ordered Ge0.75Si0.25 [No. 186] (-2.4% biaxial strain parallel to (0001), zero out-of-plane strain) was studied in DFT-PBEsol, where its mean distance to the closest neighbouring atom equals 2.381 Å, its smallest first-neighbour distance of silicon equals 2.375 Å and its largest Si–ligand distance in the first coordination shell equals 2.378 Å. Within optB88-vdW, Ga4N3As [No. 156] (uniaxial strain ε = -3% along [1-100]) is found to have an electronic DOS in a window of about ±0.2 eV centered on the Fermi energy of 0.148 states/eV per atom. In experiments on HfS2 (P-3m1), the band gap is 1.96 eV. Within DFT-HSE06, 1T-HfS2 [No. 164] is found to have a computed energy gap of 1.65 eV. SrTi2SnS6 [P4/mmm] was studied in vdW-DF, where its cell volume per atom equals 22.6 Å3/atom. Ta2CN [No. 156] ((0001)-plane biaxial strain: -3%) was studied in DFT-r2SCAN, where its cell length a equals 3.154 Å, its unit-cell parameter c equals 6.040 Å, its ρ_calc equals 12.38 g/cm³, its mean distance to the closest neighbouring atom equals 2.031 Å, its smallest first-neighbour distance of carbon equals 2.040 Å and its largest C–ligand distance in the first coordination shell equals 2.056 Å. Within DFT-PBEsol, TmSb [No. 225] (remark: without LO-TO splitting) is found to have a top zone-centre optical mode of 141 cm⁻¹. Within DFT-r2SCAN, ordered Zr0.5Hf0.5O2 [No. 115] is found to have a computed minimum direct band gap of 4.925 eV. ordered WGe0.5Si1.5 [No. 6] (uniaxial strain ε = -3% along [001]) was studied in SevenNet-l3i5 (machine-learned potential), where its elastic strain energy equals 12.60 meV per atom and its uniaxial stress σ (positive in tension) equals -9.936 GPa.